At the r2SCAN+rVV10 level, the reaction O-H* + InMe3 → O-InMe2* + CH4 (InMe3 = trimethylindium) at a full inhibitor layer of (dimethylamino)trimethylsilane (bound by SiMe3(NMe2) + H* → SiC3H9* + C2H7N; 2.8 per nm²) on amorphous SiO2 with 4.1 OH per nm² (1.45 nm² cell) (remark: one patch of a glass that a learned potential made; the slab has a lower form) shows a reacting H-C distance at the transition state of 1.37 Å, a reacting In-O distance at the transition state of 2.51 Å, a reacting O-H distance at the transition state of 1.24 Å and a reacting In-C distance at the transition state of 2.43 Å.